Calculated properties

The reaction CF3C2H4SH → C3H4F3S* + H* (by S-H scission) on bare copper(111) (0.88 nm² slab cell, gas phase at 10 Pa) was studied in transition-state theory on r2SCAN+rVV10 (remark: this method missed its lab check on sticking probabilities), where its Arrhenius activation energy referenced to the adsorbed state at 250 °C equals 0.28 eV, its log10(A / s⁻¹) for the reaction from the adsorbed state at 250 °C equals 13.0, its log10(k/s⁻¹) from the adsorbed state at 250 °C equals 10.3, its log10 k<sub>r</sub> (reverse reaction, k<sub>r</sub> in s⁻¹) at 250 °C equals 2.5 and its log10 of the reactive sticking coefficient at 250 °C equals 0.0.
Within transition-state theory on r2SCAN+rVV10, the reaction N-H* + HfCp2Me2 → N-Hf(C5H5)2Me* + CH4 (HfCp2Me2 = bis(cyclopentadienyl)dimethylhafnium) at a full inhibitor layer of acetic acid (bound by AcOH + NH2* → C2H3O2* + NH3; 4.3 per nm²) on amorphous Si3N4 with 4.3 NH2 and 4.3 NH per nm² (1.16 nm² cell, gas at 10 Pa) (remark: not checked against measurements; from a constrained structure, not a true saddle; its edge-sharing tetrahedra may be unusually reactive; one patch of a glass that a learned potential made; the slab has a lower form; with estimated vibrations) is found to have an Arrhenius activation energy referenced to the adsorbed state at 250 °C of 1.80 eV, a log10(A / s⁻¹) for the reaction from the adsorbed state at 250 °C of 10.9, a log10(k/s⁻¹) from the adsorbed state at 250 °C of -6.4, a log10 k<sub>r</sub> (reverse reaction, k<sub>r</sub> in s⁻¹) at 250 °C of 8.2 and a log10 of the reactive sticking coefficient at 250 °C of -17.1.
Within transition-state theory on rev-vdW-DF2//r2SCAN+rVV10, the reaction [C5H14NSi]* + Mo(NtBu)2(NMe2)2 → NMe2* + [C5H14NSi]Mo(NtBu)2(NMe2)* (Mo(NtBu)2(NMe2)2 = bis(tert-butylimido)bis(dimethylamido)molybdenum) at a full inhibitor layer of (dimethylamino)trimethylsilane (bound by SiMe3(NMe2) → SiC5H14N* + ½ H2; 2.0 per nm²) on bare molybdenum(110) (1.54 nm² slab cell, gas phase at 10 Pa) (remark: not checked against measurements; with estimated vibrations) is found to have an Arrhenius activation energy referenced to the adsorbed state at 250 °C of 1.39 eV, a log10(k/s⁻¹) from the adsorbed state at 250 °C of -3.9, a log10 k<sub>r</sub> (reverse reaction, k<sub>r</sub> in s⁻¹) at 250 °C of 1.1 and a log₁₀ of the forward reaction rate per surface site (s⁻¹) at 250 °C, back reaction ignored of -10.2.
Within transition-state theory on r2SCAN+rVV10, the reaction Ru(tmm)(CO)3 → Ru(tmm)(CO)2* + CO* (Ru(tmm)(CO)3 = tricarbonyl(trimethylenemethane)ruthenium) at a full inhibitor layer of 1,2,4-triazole (bound by triazole → C2H3N3*; 3.8 per nm²) on bare ruthenium(0001) (1.57 nm² slab cell, gas phase at 10 Pa) (remark: not checked against measurements; an unconfirmed saddle; the inhibitors move aside, over an unknown barrier; with estimated vibrations) is found to have an Arrhenius activation energy referenced to the adsorbed state at 250 °C of 0.71 eV, a log10(A / s⁻¹) for the reaction from the adsorbed state at 250 °C of 12.5, a log10(k/s⁻¹) from the adsorbed state at 250 °C of 5.6, a log10 k<sub>r</sub> (reverse reaction, k<sub>r</sub> in s⁻¹) at 250 °C of 0.5 and a log₁₀ of the forward reaction rate per surface site (s⁻¹) at 250 °C, back reaction ignored of -1.8.